DFT results

Formula; Case; Method; Remark; Result
unsupported (011) nanosheet comprising 8 cationic layers of orthorhombic Pca21-HfO2; top and bottom surfaces each losing 3 O per 37 Å² cell and gaining 2 F per O lost, polar direction c; one-shot HSE06 on r2SCAN+rVV10 orbitals and geometries; "not checked against measurements; includes the effect of the field from its faces' net charge; rough, as the bare film leaves this phase"; reaction energy relative to the bare film per O replaced by 2 F, consuming HF and releasing H2O (negative if favorable) -1.524 eV
a free-standing (011) film of 8 cation layers cut from polar orthorhombic (Pca21) ZrO2; polar axis c, 1×2 cell, with 1 × (F⁻ added on the positive face and O replaced by F on the negative face) per 76 Å² cell; LDA on r2SCAN+rVV10 geometries; "not checked against measurements; includes the effect of the field from its faces' net charge; it may have no barrier to the lower form; rough, as the bare film leaves this phase; only metastable"; reaction energy ΔEr of the bare film with HF, releasing H2O, per pair of charges placed on the faces (negative if exothermic) -0.383 eV